clean α-Al2O3(0001) slab, surface Al atom (bonded to 5 O; 1.5 Å below the adsorbate-free surface's top heavy atom) beside reacted SiMe3F (split into C2H6FSi (on Al and O) and CH3 (on Al)), adsorbate coverage of 0.73 per nm²
functional: r²SCAN ΔSCF on r²SCAN+rVV10 geometries
remark: its lab check passed, but had no case like this; its calibration, in a metal, may not carry over; other products may be lower
Al 2p3/2 core ionization energy (relative to the vacuum level of the surface with no adsorbate, calibrated using one experimental peak): 78.95 eV